| Compound | Space group | System | Theory | Remark | Result |
|---|---|---|---|---|---|
| 4H-SiC | P6₃mc | Oᵢ-Mg_Si complex, 4H polytype, charge +1, spin 1/2, on the quasi-cubic site of Si, about C1 symmetry, nucleus: Si with 4 C at 1.86 to 1.88 Å, 1.86 Å from the atom with the most spin, the lower in isotropic coupling's size of 2 such | HSE06 | the isotropic part lacks core polarization | ²⁹Si a_iso 29.3 MHz; A_dip(²⁹Si) (A∥ = A_iso + 2A_dip) 0.56 MHz |
| HfO2 | Pca21 | interstitial P, with the pure elements as reservoirs | HSE06 | a lower state may be missing; the guest may have taken a host atom's site; not checked against measurements | defect formation energy at the valence band maximum (q = -3) 18.66 eV |
| AlN | - | Si_Al-Li_Al complex, charge 0, spin 1/2, about C1 symmetry, nucleus: Al with 4 N at 1.87 to 1.91 Å, 1.89 Å from the atom with the most spin, the lower in isotropic coupling's size of 2 such | DD-PBE0 on HSE06 geometries | - | ²⁷Al nuclear quadrupole coupling constant (NQCC) 5.49 MHz; site spin magnetisation (Voronoi-cell integration) -0.003 electrons |
| polar orthorhombic (Pca21) Hf0.5Zr0.5O2 with Al on 6.25% of the cation sites and F on 3.12% of the anion sites | - | stress-free, one quasi-random Hf15Zr15Al2O62F2 cell, lowest unconstrained path found for polarization reversal in 32 formula units | HSE06 on r²SCAN+rVV10 geometries | not checked against measurements | transition-state energy for polarization switching, relative to the initial polar state 43.8 meV per formula unit |
| Ge | - | Pt_Ge, at the measured lattice, charge +1, spin 1/2, about C3v symmetry, nucleus: Ge with 4 Ge at 2.45 to 2.46 Å, 6.21 Å from the atom with the most spin, mean of 3 alike | DD-PBE0 on HSE06 geometries | sensitive to the k-mesh; the isotropic part lacks core polarization | isotropic ⁷³Ge hyperfine constant -10.9 MHz; uniaxial part (A∥ − A_iso)/2 of the Ge-73 hyperfine tensor -0.87 MHz |
| a single Na adatom on Ir(111) | - | - | PBEsol | the same calculation in r2SCAN+rVV10 missed its lab check on metal adatoms | ΔE_ads from the free atom (negative = exothermic) -2.747 eV |
| amorphous Ga-Zn oxide (Ga:Zn = 5:1) | - | Ga atom (bonded to 4 O; 3.61 Å from the defect) at an O vacancy with one H 3.9 Å away (charge -1; as H on metal; the missing O was bonded to 2 Ga and 2 Zn; the metals nearest to the vacant site are Ga at 1.4 Å, Ga at 1.7 Å, Ga at 2.1 Å, Ga at 3.0 Å and Ga at 3.6 Å) | r²SCAN | not checked against measurements; a learned potential made the glass; metals trap two of the electrons; without the cell's charged background, about 0.2 eV higher per unit of positive charge; with the core hole its sign may differ | Ga 1s XPS binding energy shift (initial-state approximation) referenced to the mean of all Ga sites in the defect-free film 0.01 eV; change in the atom's initial-state Ga 1s binding energy on introducing the defect -0.01 eV |
| amorphous InGaZnO_x (In/Ga/Zn molar ratio 2/3/1) | - | O atom (bonded to 1 In, 1 Ga and 2 Zn; 3.05 Å from the defect) at interstitial H (charge -1; as H on metal; nearest metals Ga at 1.6 Å, In at 1.9 Å, Ga at 2.9 Å, In at 3.3 Å and Ga at 3.4 Å) | r²SCAN | such values missed their lab check; a learned potential made the glass; usually not the lowest form at this charge; includes a lasting rearrangement of the glass | ¹⁷O quadrupolar coupling constant C_Q -2.51 MHz; quadrupolar asymmetry 0.74 |
| bare Ta(110) | - | C atom (in C4F2; bonded to F and C, and to 3 Ta of the surface) of reacted hexafluorobutadiene (split into 4 × F (on Ta) and C4F2 (on Ta)), coverage 0.81 per nm² | PBEsol ΔSCF on r²SCAN+rVV10 geometries | not checked against measurements; other products may be lower | C 1s binding energy shift with respect to C bound to 2 F and another C in gaseous C₄F₆ (adsorbate-free surface's work function added) -5.72 eV |
| InAlP2 | P-4m2 | interstitial As | DD-RSH-CAM | - | nearest-neighbor As-P distance (charge state +3) 2.40 angstrom; nearest-neighbor As-P distance (charge state +1) 2.31 angstrom; nearest-neighbor As-P distance (charge state 0) 2.27 angstrom; nearest-neighbor As-Al distance (charge state -1) 2.32 angstrom |
| GaP | - | Hᵢ-v_Ga complex, charge 0, spin 1, about C3v symmetry, nucleus: P with 4 Ga at 2.36 to 2.38 Å, 3.91 Å from the atom with the most spin, mean of 6 alike | HSE06 | - | site spin magnetisation (Voronoi-cell integration) 0.041 electrons; s-orbital spin population in the atom's PAW sphere 0.002 electrons; local p-channel spin population (PAW-sphere projection) 0.026 electrons |
| anatase TiO2 | I41/amd | Fe on Ti's site, net spin 3 μB at charge +1 and 4 μB at charge 0 | DD-r²SCAN | the same atoms are lower as another defect; the host also self-traps holes; such values missed their lab check | vertical luminescence energy for valence-band hole capture, initial defect charge 0 0.16 eV; vertical valence-band-to-defect transition energy, initial charge +1 2.15 eV |
| gaseous TaCl4(hfac) | - | name: tetrachloro(hexafluoroacetylacetonato)tantalum | ωB97M-V without VV10//ωB97X-D3(BJ) | - | dipole moment μ 2.12 D |
| Gd-substituted polar orthorhombic Hf₀.₂₅Zr₀.₇₅O₂ with Gd on 6.25% of cation sites and 1.56% of the O sites vacant to compensate it | - | zero external stress, random alloy modelled by one Zr₂₃Hf₇Gd₂O₆₃ SQS | r²SCAN+rVV10 | - | Bader charge of Gd (average) 2.20 e; Bader charge of Zr (average) 2.69 e; Bader charge of Hf (average) 2.72 e; Bader charge of O (average) -1.35 e |
| W | Im3̄m | substitutional Re (W site) at the mixed-character 1/2⟨111⟩ dislocation with 71° between line and Burgers vector, dislocation with b = 1/2⟨111⟩ lying along ⟨111⟩ in the (110) slip plane, defect–image distance 8.2 Å along the line | r²SCAN on PBEsol geometries | this method missed its lab check | E_b to the dislocation, positive if attractive 0.50 eV |
| In_2 cluster on monolayer MoSe₂ | - | most stable configuration found, no reaction with the surface | rev-vdW-DF2 | the same calculation in r2SCAN+rVV10 missed its lab check | binding energy per atom relative to isolated adatoms (positive = bound) 0.16 eV; ΔE for detaching one adatom to infinite separation on the surface 0.31 eV; cohesive energy per atom of the adsorbed cluster, including its bonding to the surface, vs. free atoms (positive = bound) 1.32 eV |
| amorphous InGaZnO4 with 6.9 OH per nm² | - | loss peak (mostly the umbrella of CH3 bonded to C) in the infrared difference spectrum (after less before, reacting groups only, field normal to the surface, 20 cm-1 line width) of the step O-H* + O-ZnEt* → (O)2Zn* + C2H6 (earlier: ZnEt2 binds at O-H and loses Et as C2H6), 1.2 nm² cell | r²SCAN+rVV10 | such values missed their lab check in r2SCAN+rVV10; one small patch, and a learned potential made the glass; the product may have lower forms | harmonic vibrational wavenumber ν̃ 1393 cm^-1 |
| monoclinic ZrO₂ | P2₁/c | Os_Zr, charge -3, spin 1/2, about C1 symmetry, nucleus: O with 1 Os at 2.01 Å and 3 Zr at 2.09 to 2.24 Å, 2.01 Å from the atom with the most spin | DD-PBE0 on HSE06 geometries | this charge is never the stable one | ¹⁷O isotropic hyperfine coupling constant -0.02 MHz; anisotropic part b of the ¹⁷O hyperfine interaction (A∥ = a_iso + 2b) -7.60 MHz; site spin magnetisation (Voronoi-cell integration) 0.061 electrons |
| reaction cyclo[C(CH3)(NCH3)N(CH3)Si]* → SiC(CH3)(NCH3)2* on Ni/Si-terminated NiSi(010) (axes b < a < c) | - | - | harmonic transition-state theory on RPBE//rev-vdW-DF2 | the surface itself rearranges; a pose that displaces a surface atom is lower; the barrier may be far too high, as the path may not begin at the reactant's lowest pose | log₁₀ of the backward rate constant k_b (s⁻¹) at 300 °C 7.0 |
| acid hydrolysis of the Si–C bond in the low-k organosilicate cluster model Si(OH)₃-CH₃ by aqueous H₃O⁺ | - | 1 M etchant, +2 explicit H2O, dissociative route | r²SCAN-D4/SMD//B3LYP-D4 | this method missed its lab check; in ωB97M-V/SMD it lies below a neighboring minimum, so is no barrier from that side; probably too high, as the hydronium must stay beside the bond | free energy of the hydrogen-transfer transition state TS2 with respect to the isolated reactants at 25 °C 120.6 kJ/mol |
| β-Ga₂O₃ | - | Li_Ga-Cl_O complex, charge +1, spin 1, on the Ga site with 4 O at a mean 1.84 Å and the O site with 3 Ga at a mean 1.91 Å, about Cs symmetry, nucleus: Ga with 4 O at 1.82 to 1.89 Å, 1.89 Å from the atom with the most spin, mean of 2 alike | PBEsol on HSE06 geometries | - | site spin magnetisation (Voronoi-cell integration) -0.003 electrons |
| [MoO₂(C₃H₂O₄)(C₃H₃O₄)(H₂O)]⁻ anion in water | - | octahedral, singlet, ligand bound by 3 carboxyl O, protonated at carboxyl O; ligand, in any protonation state: malonate | ωB97M-V/SMD//B3LYP-D4 with 12 explicit outer waters | - | total IAO charge on the outer water molecules -0.26 e |
| vacant O site with 2 additional F near the a-SiO₂/a-InGaZnO₄ interface (model #2) | - | in the amorphous InGaZnO₄, 2.3 Å away from interface 1 | r²SCAN | one site in one model; the defect moves or rebonds away from this site; an unsure charge correction; a lower structure may be missing; not checked against measurements | binding energy, positive = bound, referenced to 2 separate F interstitial atoms 7.0 Å into the amorphous InGaZnO₄, at E_F = E_V(a-InGaZnO₄) 1.79 eV |
| TiAlN2 | I41/amd | interstitial I, I takes a site of N and pushes that atom out, under 1 bar each of HI and H2, if no compound forms | PBEsol on rescaled r²SCAN geometries | not checked against measurements; the small cell strains the interstitial, raising its energy | log10 of the iodine solubility (atoms per host atom) at 100 °C -189.6; log10 of the iodine solubility (atoms per host atom) at 400 °C -107.6; log10 of the iodine solubility (atoms per host atom) at 800 °C -69.4 |
| Ta₅N₆ | P6₃/mcm | interstitial C (Cᵢ) diffusion, C sitting on an N site, N displaced, lowest-diffusivity direction, parallel to [001] | RPBE + harmonic transition-state theory on rescaled r²SCAN geometries and vibrations | not checked against measurements; the real crystal is probably full of vacancies, unlike this ideal one; most of the impurity would be trapped at vacancies, so a measured diffusivity would be lower | log10 diffusivity (m²/s, T = 100 °C) -51.2; log10 diffusivity (m²/s, T = 400 °C) -31.0; log10 diffusivity (m²/s, T = 800 °C) -21.7; diffusion E_a (local Arrhenius slope, 400 °C) 3.35 eV; log10 D_0 (D_0 in m²/s, T = 400 °C) -6.0 |
| gaseous Y(tBu)Cl2 | - | name: (tert-butyl)dichloroyttrium | binary-encounter-Bethe (BEB) theory on G0W0 levels//ωB97X-D3(BJ) | not checked against measurements | σ_max (total electron-impact ionization) 23.6 Å²; electron energy at the peak of the ionisation cross section 69 eV |
| homogeneous gas reaction In(CH₃)₃ + CF₃ → In(CH₂)(CH₃)₂ + CHF₃ (abstraction route) | - | - | transition-state theory with Eckart tunneling on ωB97M-V//ωB97X-D3(BJ) | - | log10 of the reaction efficiency k/k_coll at 100 °C in the high-pressure limit -8.6; log10 of the reaction efficiency k/k_coll at 200 °C in the high-pressure limit -8.0; log10 of the reaction efficiency k/k_coll at 300 °C in the high-pressure limit -7.6; log10 of the reaction efficiency k/k_coll at 400 °C in the high-pressure limit -7.3 |
| Ge₄SeS₃ | P1̄ | O_S, ordered alloy, Wyckoff position 2i, coordinated by 3 Ge at an average distance of 2.43 Å | DD-RSH-CAM | a charge may not be stable; a further charge may be stable | maximum stable charge state, q_max 0.00 e; lowest stable net charge -2 e |
| non-crystalline Ga-Zn oxide of metal composition Ga:Zn = 2:1 | - | Zn atom (bonded to 5 O; 3.23 Å from the defect) at interstitial H (charge -1; as H on metal; nearest metals Ga at 1.6 Å, Zn at 2.5 Å, Zn at 3.0 Å, Zn at 3.1 Å and Zn at 3.2 Å) | HSE06 on r²SCAN geometries | such values missed their lab check; a learned potential made the glass; usually not the lowest form at this charge | ⁶⁷Zn quadrupole coupling C_Q (eQV_zz/h) 17.3 MHz |
| the product complex of the gas-phase protolysis YCp3 + HCl → YCp2Cl + CpH | - | singlet | PW6B95-D3(BJ)//ωB97X-D3(BJ) | not checked against measurements | H(298 K) − ΣH(free reactants, 298 K) -99.9 kJ/mol |
| zinc-blende GaAs | F-43m | O on As's site, net spin 0 μB at charge +1 and 1 μB at charge 0 | r²SCAN | one charge is never the lowest (negative U); from an extrapolated curve; such barriers missed their lab check, and real ones can be far lower | classical h⁺ capture barrier (CCD curve crossing, q_initial = 0) 0.11 eV |
| MoPt2-type WPt₂ | - | - | r²SCAN + SOC | not checked against measurements | dimensionless electron–phonon coupling λ_el-ph 0.539; electron–phonon transport coupling parameter λ_tr for current along a 0.717; transport electron-phonon coupling constant λ_tr along b 0.532; c-axis transport electron–phonon coupling constant 0.596; ω_log 14.5 meV |